Calculated properties

D019 WCo3 (space group P63/mmc), +1.6% biaxial strain in the (10-10) plane, other dimensions held / GGA-PBEsol / ⟨d_NN⟩ 2.481 Å / minimum distance from Co to its nearest neighbors 2.464 Å / longest Co bond length in the first coordination shell 2.639 Å
Cs2TeCl4Br2 (space group I4/mmm) / r²SCAN / electron effective mass 0.59 m₀
monoclinic NiPtHf2Si4 (space group Pm, No. 6), ε_biax = -1.5% in the (001) plane / r²SCAN / DOS within ~0.2 eV of E_F 0.247 states/eV per atom / strain energy per atom 4.941 meV atom⁻¹ / average in-plane stress (tensile positive) -3.526 GPa
C15 TiCo2 (space group Fd-3m) / r²SCAN / DOS within ~0.2 eV of E_F 1.337 states/eV per atom
monoclinic Tl2Cu2SiGeSe8 (space group C2, No. 5), keeping the Cu2In2SiGeSe8 lattice / r²SCAN / ⟨d_NN⟩ 2.388 Å / mean bond length between the Tl site and its 4 nearest neighbours 2.685 Å
monoclinic C12H4Cl4S4 (space group P21/c, No. 14) / r2SCAN+D3(BJ) (remark: doubtful) / directional harmonic mean hole mass ⟨1/m_h*⟩⁻¹ 5.426 m₀
Pb3SnSe3Te (space group Amm2), -3% biaxial strain in the (001) plane, other dimensions held / r²SCAN / strain energy per atom 20.75 meV atom⁻¹ / average in-plane stress (tensile positive) -3.955 GPa
tetragonal Lu2Sr3O5Te (space group P4/mmm, No. 123) / r²SCAN / heat of formation -3.17 eV/atom
cubic OsTa3 (space group Pm-3n, No. 223), under uniaxial strain of +1.5% in the [110] direction, other dimensions fixed / HSE / calculated VBM–CBM gap 0.00 eV
Sr2Co2GeSi (space group P4mm) / r²SCAN / heat of formation -0.41 eV/atom
IrAuF6 (space group R-3) / DFT-LDA (remark: doubtful) / mean atomic volume 12.1 Å3/atom
monoclinic Lu2OS2 (space group P21/c, No. 14), at a pressure of 7.5 GPa / r²SCAN / calculated VBM–CBM gap 2.99 eV